Computed values

4H-silicon carbide, oxygen interstitial complexed with a sulfur substitutional on carbon, 4H polytype, charge +1, spin 1/2, on the quasi-cubic site of C, about C1 symmetry, nucleus: Si with 1 O at 1.78 Å and 4 C at 1.90 to 1.95 Å, 1.9 Å from the atom with the most spin; DD-PBE0 on HSE06 geometries (remark: this charge is never the stable one; the isotropic part lacks core polarization); ²⁹Si Fermi contact term 17.2 MHz; axial spin-dipolar term b of the ²⁹Si A-tensor (A∥ = a_iso + 2b) -0.58 MHz
diamond cubic Si (Fd-3m), Te on Si's site next to Te on Si's site, charge +1, spin 1/2, about C3v symmetry, nucleus: Si with 4 Si at 2.35 to 2.36 Å, 5.73 Å from the atom with the most spin, mean of 6 alike; PBEsol on HSE06 geometries (remark: probably depends on the cell's size; the isotropic part lacks core polarization); ²⁹Si Fermi contact term -17.2 MHz; axial spin-dipolar term b of the ²⁹Si A-tensor (A∥ = a_iso + 2b) -0.24 MHz